Computed values

compound; space group; case; theory; result
Ca0.9Sr0.1MoO4; I41/a; random alloy; HSE06; Ec(k ≈ (0.35, 0.54, 0)) − E_VBM 5.26 eV
Cu2Zn0.125Mg0.875SiS4; Pmn21; random alloy; HSE06; "Ec(k ≈ (0, 0, 0.4)) − E_VBM 3.24 eV; Ec(k ≈ (0, 0, 0.22)) − E_VBM 3.37 eV; band gap to the lowest conduction band at (0, 0.5, 0) on the Brillouin zone boundary 3.40 eV"
Ag1.5Cu1.5PSe4; Pmn2_1, #31; randomly mixed alloy; HSE06; Ec(k ≈ (0, 0, 0.37)) − E_VBM 1.45 eV
MoO0.057Se1.943; R3m, #160; randomly mixed alloy; HSE06; Ec(k ≈ (0.33, 0.33, 0.25)) − E_VBM 1.50 eV
Al0.031B0.969As; F-43m, #216; randomly mixed alloy; HSE06; Ec(X) − E_VBM 2.05 eV
GeS0.5Se1.5; Fdd2, #43; randomly mixed alloy; HSE06; "Ec(k ≈ (0, 0, 0.29)) − E_VBM 2.67 eV; band gap to the lowest conduction band at (0, 1, 0) on the Brillouin zone boundary 2.77 eV"
Zn0.75Mg0.25GeP2; I-42d; random alloy; HSE06; band gap to the lowest conduction band at (0.5, 0.5, 0) on the Brillouin zone boundary 2.11 eV
Ge0.114Pb0.886Te; Fm-3m, #225; randomly mixed alloy; HSE06; Ec(k ≈ (0.47, 0.47, 0.33)) − E_VBM 1.40 eV
Y1.5Sc4.5WO12; R-3, #148; randomly mixed alloy; HSE06; "Ec(k ≈ (0.33, 0.5, 0.05)) − E_VBM 4.72 eV; Ec(k ≈ (0.53, 0.27, 0.07)) − E_VBM 4.77 eV; band gap to the lowest conduction band at (0, 1, 0.5) on the Brillouin zone boundary 4.81 eV; Ec(k ≈ (0.47, −0.4, 0.17)) − E_VBM 4.89 eV"
In0.65Y0.35TaO4; P2/c, #13; randomly mixed alloy; HSE06; "gap from the valence-band maximum to the Γ-point conduction-band edge 5.63 eV; band gap to the lowest conduction band at (0, 0.5, 0) on the Brillouin zone boundary 5.64 eV; Ec(k ≈ (0.28, 0.37, −0.37)) − E_VBM 5.81 eV; Ec(k ≈ (0.28, 0.48, −0.26)) − E_VBM 5.81 eV; Ec(k ≈ (0.27, 0.29, 0.29)) − E_VBM 6.05 eV; Ec(k ≈ (0.34, 0.5, 0.36)) − E_VBM 6.20 eV"
ZnSi0.75Ge0.25P2; I-42d, #122; randomly mixed alloy; HSE06; Ec(k ≈ (0.14, 0, 1)) − E_VBM 2.01 eV
CuSc0.767Al0.233O2; P6_3/mmc, #194; randomly mixed alloy; HSE06; "gap from the valence-band maximum to the Γ-point conduction-band edge 3.79 eV; Ec(k ≈ (0.42, 0.15, 0.06)) − E_VBM 3.90 eV"